AlInGeS [I2_12_12_1]
functional: DFT-r2SCAN
shear modulus: 28 GPa
Young's modulus: 71 GPa